First-principles data

- Sr2Cu2Ag (space group Immm): r2SCAN density of states N(E) averaged over approximately E_F ± 0.2 eV 0.553 states/eV per atom, Drude ħω_p (rms average over x, y and z) 3.948 eV, ρ_0λ averaged over transport directions 18.07 10⁻¹⁶ Ω m²
- ordered In1.5Al0.5NAs (space group C2): SevenNet-0 (machine-learned potential) volume 20.3 Å3/atom
- Pb2HgSeS2 (space group C2/c): PBEsol E_f -0.38 eV atom⁻¹
- LiZnAs (space group P63mc): r2SCAN (remark: doubtful: two programs disagree under PBEsol) CBM effective mass 0.13 m0
- Ga4AlN4Sb (space group R3m): PET-OMAD-S (machine-learned potential) lowest optical-branch frequency at the BZ center (negative for an imaginary mode) 22.90 1/cm
- Sc4LiCu (space group Cmmm): PBEsol density of states N(E) averaged over approximately E_F ± 0.2 eV 1.583 states/eV per atom, spin polarization around the Fermi energy 3.80 %, Hill shear modulus 31.10 GPa, VRH-averaged elastic modulus E 79.73 GPa, maximum spin magnetic moment on a single atom 0.140 μ_B, Poisson's ratio from the Hill-averaged bulk and shear moduli 0.282
- ZrV2C2 (space group R-3m): LDA volume 11.4 Å3/atom
- Cd2ScGe (space group P4/mmm): rVV10 (remark: doubtful) mean magnitude of the group velocity on the Fermi surface 6.871 10⁵ m/s
- RbCsCaH4 (space group I4mm): r2SCAN+D3(BJ) CBM effective mass 0.76 m0
- MgCdZn4Se2Te4 (space group C222): LDA CBM effective mass 0.09 m0
- KZnSH (space group R-3m): HSE06 calculated E_g 3.64 eV
- CaAcGaO4 (space group I4mm): r2SCAN volume 13.4 Å3/atom
- ordered ZnGeP1.5Sb0.5 (space group C2): PBEsol hole effective mass (harmonic mean over directions) 0.153 m0, Hill shear modulus 43.59 GPa, VRH-averaged elastic modulus E 109.1 GPa, Poisson's ratio from the Hill-averaged bulk and shear moduli 0.251, longitudinal wave velocity of the polycrystalline aggregate 5.267 km s⁻¹
- Ga4BP4Sb (space group R3m): PBEsol density of states N(E) averaged over approximately E_F ± 0.2 eV 0.122 states/eV per atom
- V2Nb4C3 (space group P-3m1): r2SCAN+SOC (remark: doubtful) density of states N(E) averaged over approximately E_F ± 0.2 eV 0.397 states/eV per atom
- La2TeH4 (space group R-3m): HSE06 volume 16.6 Å3/atom